First-principles data

formula  symmetry  functional  ε1 at 633 nm  imaginary relative permittivity (2nk) at 633 nm
Nb5W4Mo  No. 123  r2SCAN meta-GGA  -4.4  19